1. α-cristobalite SiO2(101) with 4.9 single silanols per nm², reaction O-AlEt(OH)* + H2O → O-Al(OH)2* + C2H6 (co-reactant's ligand exchange; following O-H* + AlEt3 → O-AlEt2* + C2H6 and then O-AlEt2* + H2O → O-AlEt(OH)* + C2H6; the grafted Al is bonded to one O and one OH of the surface), 1.63 nm² cell: transition-state theory on HSE06-D3(BJ)//r²SCAN+rVV10 with a CCSD(T) cluster correction (remark: r2SCAN+rVV10 missed its lab check on barriers) log10 of the rate of crossing the barrier in s⁻¹ (from the gas at 1 Torr, per free site, 200 °C) -3.3, log10 of the rate of crossing the barrier in s⁻¹ (from the gas at 1 Torr, per free site, 300 °C) -2.4, log10 of the rate of crossing the barrier in s⁻¹ (from the gas at 1 Torr, per free site, 400 °C) -1.8, log10 of the rate constant of crossing the barrier in s⁻¹ (from the adsorbed state, 100 °C) -6.6, log10 of the rate constant of crossing the barrier in s⁻¹ (from the adsorbed state, 200 °C) -2.6, log10 of the rate constant of crossing the barrier in s⁻¹ (from the adsorbed state, 300 °C) 0.1
2. Cl-passivated Ge(110), reaction SiH4(g) + Cl* → SiH3* + HCl(g) (exchange with a surface group; the two bonds swap partners) at a surface Ge atom, 1.36 nm² surface cell: transition-state theory on RPBE//r²SCAN+rVV10 (remark: not checked against measurements; includes the strain of a crowded layer) log10 of the rate of crossing the barrier in s⁻¹ (from the gas at 1 Torr, per free site, 300 °C) -26.0, log10 of the rate of crossing the barrier in s⁻¹ (from the gas at 1 Torr, per free site, 400 °C) -21.7, log10 of the rate of crossing the barrier in s⁻¹ (from the gas at 1 Torr, per free site, 500 °C) -18.5
3. H-Si(111) surface with each top Si atom singly terminated, etch step (*Si)3Si(CH3) + HCl(g) → (*Si)2SiCl(CH3) + *SiH (HCl breaking the Si-Si back bond), 1.15 nm² surface cell: transition-state theory on RPBE//r²SCAN+rVV10 (remark: r2SCAN+rVV10 missed its lab check on barriers; a lower path may exist) log10 of the rate of crossing the barrier in s⁻¹ (from the gas at 1 Torr, per free site, 25 °C) -33.6, log10 of the rate of crossing the barrier in s⁻¹ (from the gas at 1 Torr, per free site, 250 °C) -17.9, log10 of the rate of crossing the barrier in s⁻¹ (from the gas at 1 Torr, per free site, 600 °C) -9.4